First-principles data

compound	symmetry	case	functional	remark	defect formation energy [eV]
ordered GaTe0.5Se0.5	No. 186	neutral Te-on-Se antisite defect (Te(Se)), 72-atom supercell, elemental reference states	PET-OMat-S (machine-learned potential)	doubtful: it includes the strain energy of another functional's geometry	0.46
KRbSn2O3	R-3m	neutral K-on-Rb antisite, 28-atom supercell, referenced to the pure elements	PBEsol+D3	doubtful: it includes the strain energy of another functional's geometry	-0.04
ZrSnS2Se2	Pm	neutral S-on-Se antisite (next to 2 Sn and 1 Zr), 24-atom cell, from the pure elements	PET-OMat-S (machine-learned potential)	doubtful: it includes the strain energy of another functional's geometry	-0.19
Li2NbBiO6 (lithium niobium bismuth oxide)	No. 146	neutral Bi-on-Nb antisite defect (Bi(Nb)), 40-atom supercell, elemental reference states	PET-OMat-S (machine-learned potential)	-	5.98